Within transition-state theory on r²SCAN+rVV10, a single Sb adatom on the Ru(0001) surface (remark: this method missed its lab check on barriers) is found to have a single-path hopping rate in the most favorable direction at 25 °C of 1.9e+09 s⁻¹, a single-path hopping rate in the most favorable direction at 100 °C of 7.5e+09 s⁻¹, a single-path hopping rate in the most favorable direction at 250 °C of 3.6e+10 s⁻¹ and a single-path hopping rate in the most favorable direction at 400 °C of 8.7e+10 s⁻¹. Within transition-state theory on PBEsol, a single Co adatom on a pseudomorphic Co overlayer one atomic layer thick on Cu(111) (remark: not checked against measurements; the added element's arrangement is assumed; only a scale, as the barrier is under 3 kT) is found to have a single-path hopping rate in the most favorable direction at 250 °C of 1.8e+11 s⁻¹ and a single-path hopping rate in the most favorable direction at 400 °C of 3.3e+11 s⁻¹.